First-principles data

When CoS6Ti3 (R-3) is calculated with PBEsol, the average volume per atom is 16 Å³ per atom.
We ran r²SCAN on CrWZr10 (P-1) (+1.6% biaxial strain in the (001) plane) and found that its average volume per atom is 22 Å³ per atom.
We ran PET-OMat-S (machine-learned potential) on LiNi5P (P4/mmm) (+3% uniaxial strain along [110]) and found that its average volume per atom is 11 Å³ per atom.
When BeMgO4Zn2 (I-42m) is calculated with r²SCAN, the average volume per atom is 10 Å³ per atom.